SnPtS4 (space group #12), +2% (100) biaxial strain by PBE+D3(BJ) -> reciprocal of the direction-averaged inverse hole effective mass 0.506 mₑ, total energy per atom referenced to zero strain 8.195 meV per atom, avg. in-plane stress (+ = tension) 3.188 GPa
Si6Ge5Sn (space group #8), under +1.5% shear between [010] and [100] by GFN1-xTB (tight binding) (remark: doubtful: the gap is so narrow that the bands may be crossed or inverted) -> calculated bandgap energy 0.13 eV